DFT results

Measurements on Si (phase not stated) find a density of 2.33 g/cm³ (p+ diffused layer). When R8 Si (space group #148) is calculated with PBE, the lattice constant a is 9.446 Å, the lattice constant c is 5.657 Å, the density is 2.561 g/cm³, the mean distance to the nearest neighbour is 2.365 Å and the shortest distance between two atoms other than H is 2.360 Å.

We ran PBE+D3(BJ) on BiSb3Te6 (space group #8) and found that its lattice constant a is 7.445 Å, its lattice constant b is 4.305 Å and its lattice constant c is 20.12 Å.

When Zn at the Al position (9-fold site) in Al3Ir2Mn3 (space group #187) (16.7% Zn) is calculated with PBE, the lattice constant a is 4.259 Å, the lattice constant c is 7.823 Å, the mean distance from the doped site to its 9 nearest neighbours is 2.667 Å and the change in volume per atom is 0.680 %.

When Ir substituting for Pt in PtHg2GaPb2 (space group R-3m) (1 in 4) is calculated with PBE, the lattice constant a is 4.720 Å, the lattice constant c is 24.28 Å, the mean distance from the doped site to its 8 nearest neighbours is 2.886 Å and the change in volume per atom is -0.845 %.